{"formula": "wurtzite AlN", "sg": "P63mc, No. 186", "case": "Hf–Sc defect pair (Hf_Al–Sc_Al), charge 0, spin 1/2, about C1 symmetry, nucleus: Al with 4 N at 1.84 to 1.91 Å, 3.14 Å from the atom with the most spin", "xc": "HSE06", "remark": "the isotropic part lacks core polarization", "isotropic ²⁷Al HFCC [MHz]": 16.8, "²⁷Al dipolar hyperfine coupling b (A∥ = a_iso + 2b) [MHz]": 0.80}
{"formula": "α-Al2O3", "case": "Mg–Zn defect pair (Mg_Al–Zn_Al), charge 0, spin 1, about C1 symmetry, nucleus: Al with 6 O at 1.83 to 2.01 Å, 1.84 Å from the atom with the most spin", "xc": "r²SCAN on HSE06 geometries", "remark": "the isotropic part lacks core polarization", "isotropic ²⁷Al HFCC [MHz]": -10.8, "²⁷Al dipolar hyperfine coupling b (A∥ = a_iso + 2b) [MHz]": 0.54}